crystal & space group & functional & result & observed \\
\hline
24R-SiC & R3m & r²SCAN & density 3.17 g/cm³; cohesive energy 6.34 eV/atom & SiC (4H, P63mc): density = 3.239 g/cm³ (298 K, from lattice parameters); SiC (β, F-43m): cohesive energy = 1227 kJ/mol (0 K, from formation enthalpies) \\
Al$_4$CoSr & #63 & r²SCAN & bulk modulus 70 GPa & - \\
CsLi2Zn10Al3 & P-62m & r2SCAN+rVV10 & volume 18 Å³/atom & - \\
LuY3Ti4O14 & C2/c & r²SCAN & shear modulus 110 GPa; Young's modulus 279 GPa & - \\